DFT results

* technetium zinc gallium silicide Tc<sub>5</sub>ZnGa<sub>3</sub>Si<sub>6</sub> [Cm, #8]: r²SCAN density 7.78 g/cm³, energy above competing phases 14 meV/atom, cohesive energy 5.10 eV/atom